Computed values

Crystal & Space group & Functional & Calculated band gap [eV] \\
\hline
Al2 B3 N5 & No. 160 & HSEsol & 4.0 \\